TiCoSi [P4/nmm], neutral Si-on-Co antisite, relative to the pure elements, supercell of 24 atoms by HSE06 (remark: doubtful: it includes the strain energy of another functional's geometry) -> E_f 0.2 eV
Ca2Cu3Ga [P63/mmc], neutral Ga-site vacancy, relative to the pure elements, supercell of 36 atoms by PBEsol -> E_f 2.2 eV
ordered Ge0.1875Si0.8125 [C2], neutral Ge-site vacancy (site 2 of 2), 48-atom supercell, Ge-rich conditions by HSE06 (remark: doubtful: it includes the strain energy of another functional's geometry) -> E_f 4.1 eV
Cd5ZnSTe5 [Pmm2], neutral S interstitial, 24-atom cell, from the pure elements by HSE06 -> E_f 1.0 eV